First-principles data

| Compound | Case | Functional | Remark | Result |
|---|---|---|---|---|
| H3PO4-mediated Si–O bond scission in the SiO2 model cluster Si(OSiH3)(OH)2-OSiH3 in water | no explicit water beyond the model, etchant concentration 1 mol·L⁻¹, associative mechanism | r2SCAN-D4/SMD//B3LYP-D4 | this method missed its lab check; the change with temperature is unreliable | log10 of the Eyring rate per bond in s⁻¹ (80 °C, 1 mol/L of etchant) 0.4; log10 of the Eyring rate per bond in s⁻¹ (160 °C, 1 mol/L of etchant) 0.8 |
| aqueous reaction SiF3-OH + H3PO4 (Si-O bond cleavage) | 3 additional explicit water molecules, 1 M etchant, associative mechanism | PBE0-D3(BJ)/SMD//B3LYP-D4 | this method missed its lab check; the change with temperature is unreliable; rough, as its top isn't a saddle | log10 of the Eyring rate per bond in s⁻¹ (80 °C, 1 mol/L of etchant) 5.3; log10 of the Eyring rate per bond in s⁻¹ (160 °C, 1 mol/L of etchant) 5.0 |
| Si–N bond cleavage by aqueous OH⁻ in the silicon nitride cluster model Si(OH)3-NHSiH3 | 6 additional explicit water molecules, 1 M etchant, associative mechanism | ωB97M-V/C-PCM//B3LYP-D4 | this method missed its lab check; the change with temperature is unreliable; ωB97M-V's Si-N barriers are far below those from measured etch rates | log10 of the Eyring rate per bond in s⁻¹ (80 °C, 1 mol/L of etchant) 3.3 |
| Sn–O bond cleavage in the tin silicate cluster model Sn(OH)3–OSi(OH)3 by HF with H3O⁺ in aqueous solution | 3 more waters included explicitly, 1 mol dm⁻³ etchant with its components already associated, metal first takes up the new ligand | ωB97M-V/C-PCM//B3LYP-D4 | this method missed its lab check; the change with temperature is unreliable; the metal has fewer neighbors than in many solids, so may react far more easily than its film; the metal may hold too few waters; ωB97M-V's barriers on metals are below measured ones; forms with a further bridge, which can be much lower, were left out | log10 of the Eyring rate per bond in s⁻¹ (80 °C, 1 mol/L of preassociated etchant) 3.4 |
| splitting of the silicon model compound SiH(SiH3)2-SiH3 at the Si-Si bond by the OH⁻ anion in water | 4 additional explicit water molecules, 1 M etchant, associative mechanism | r2SCAN-D4/SMD//B3LYP-D4 | this method missed its lab check; the change with temperature is unreliable | log10 of the Eyring rate per bond in s⁻¹ (80 °C, 1 mol/L of etchant) 1.8 |
| the aqueous cleavage of the Si-N bond of Si(CH3)(OH)2-NHSiH3 (a cluster model of SiCN) by F⁻ with NH4⁺ | 3 further explicit waters, etchant at 1 mol/L, its parts already together, associative path | PBE0-D3(BJ)/SMD//B3LYP-D4 | this method missed its lab check; the change with temperature is unreliable; ωB97M-V's Si-N barriers are far below those from measured etch rates | log10 of the Eyring rate per bond in s⁻¹ (80 °C, 1 mol/L of preassociated etchant) 2.1 |
| cleavage of the Si–Ge bond by aqueous F⁻ in the Si(OH)F2-GeH3 cluster model of SiGe | 3 additional explicit water molecules, 1 M etchant, associative mechanism | LC-ωPBE-D3(BJ)/SMD//B3LYP-D4 | this method missed its lab check; the change with temperature is unreliable; ωB97M-V's barriers for Ge and SiGe are far above those from measured etch rates | log10 of the Eyring rate per bond in s⁻¹ (80 °C, 1 mol/L of etchant) 0.7 |
| HF2⁻-mediated Ge–Ge scission of Ge(SiH3)2(OH)-GeH3 (a cluster representing SiGe) in aqueous medium | 3 more waters included explicitly, 1 mol dm⁻³ etchant, proceeds directly with no adduct | ωB97M-V/SMD//B3LYP-D4 | this method missed its lab check; the change with temperature is unreliable; ωB97M-V's barriers for Ge and SiGe are far above those from measured etch rates | log10 of the Eyring rate per bond in s⁻¹ (80 °C, 1 mol/L of etchant) -7.3 |